Calculated properties

NiPt3Al8 (Pm-3m); MACE-MPA-0 (machine-learned potential) (remark: without LO-TO splitting); highest phonon wavenumber at q = 0 (without LO–TO splitting) 297 cm-1